First-principles data

PBEsol gives the (100) surface of epsilon-Cu3Sn [Pmmn] (4.3 Å film) a workfunction of 4.61 eV.
PBEsol+D3 predicts that a neutral boron-on-phosphorus antisite (B_P) in cristobalite-type boron phosphate [I-4] (30-atom simulation cell) has a net spin magnetic moment per cell of 2 μ_B and a largest single-site spin moment (m_max) of 0.426 μ_B.